compound	system	functional	result
water-solvated [Cr(C2H5O7P2)(H2O)4] complex	octahedral, quartet, ligand bound by 2 phosphoryl O, protonated at alcohol O and phosphoryl O; ligand, in any protonation state: 1-hydroxyethane-1,1-diphosphonate	B3LYP-D4/C-PCM with no outer waters	O-H bond length of the most positive H 0.973 Å; zero-point energy 521.9 kJ/mol; coordination number of Cr 6
aqueous-phase [Fe(C3H4N2)2(OH)(H2O)3]2+	octahedral, sextet, ligand bound by 2 ring N, protonated at ring N ×2; ligand, in any protonation state: imidazole	B3LYP-D4/C-PCM with no outer waters	O-H bond length of the most positive H 0.971 Å; zero-point energy 613.1 kJ/mol; coordination number of Fe 6
water-solvated [Pb(C2H4NO2)(OH)(H2O)] complex	distorted seesaw, singlet, ligand bound by 1 amine N and 1 carboxyl O; ligand, in any protonation state: glycinate	B3LYP-D4/C-PCM with no outer waters	O-H bond length of the most positive H 0.971 Å; zero-point energy 272.9 kJ/mol; coordination number of Pb 4
aqueous [As(C2O4)2(OH)2]⁻	octahedral, singlet, ligand bound by 4 carboxyl O; ligand, in any protonation state: oxalate	B3LYP-D4/C-PCM with no outer waters	O-H bond length of the most positive H 0.973 Å; zero-point energy 217.1 kJ/mol; coordination number of As 6
water-solvated anion C4H5O5⁻	singlet, protonated at alcohol O and carboxyl O; ligand, in any protonation state: L-malate	B3LYP-D4/C-PCM with no outer waters	O-H bond length of the most positive H 0.977 Å; zero-point energy 254.0 kJ/mol
[VF5(H2O)]- (solvent: water)	octahedral, doublet	B3LYP-D4/C-PCM with no outer waters	O-H bond length of the most positive H 0.972 Å; zero-point energy 92.2 kJ/mol; coordination number of V 6
[Ta(HPO4)(H2PO4)(OH)3]- (solvent: water)	distorted octahedral, singlet, ligand bound by 3 phosphoryl O, protonated at phosphoryl O ×3; ligand, in any protonation state: phosphate	B3LYP-D4/C-PCM with no outer waters	O-H bond length of the most positive H 0.974 Å; zero-point energy 276.4 kJ/mol; coordination number of Ta 6
[Co(H3SiO4)2(H2O)4]⁺ in aqueous solution	octahedral, singlet, ligand bound by 2 O, protonated at O ×6; ligand, in any protonation state: silicate	B3LYP-D4/C-PCM with no outer waters	O-H bond length of the most positive H 0.974 Å; zero-point energy 529.5 kJ/mol; coordination number of Co 6